Computed values

crystal, system, functional, remark, average energy per atom needed to remove all atoms of the cluster from the surface to vacuum as free atoms [eV], ΔE of fission into supported clusters of size 3 and 2 [eV]
Pd_5 on clean Si(100)-p(2×2) with buckled dimers, "lowest total energy among the structures sampled, no cluster-surface reaction", r²SCAN+rVV10, this method missed its lab check; rests on an intact structure that is metastable against reacting with the surface; the flat form isn't level, 4.54, 0.73